Compound	Space group	Functional	n-type doping limit below the conduction band minimum [eV]	p-type doping limit relative to the valence band maximum [eV]
samarium palladium oxide (Sm₄PdO₇)	P1̄	the study of doping limits (r2SCAN, against HSE06's band edges)	0.617	0.77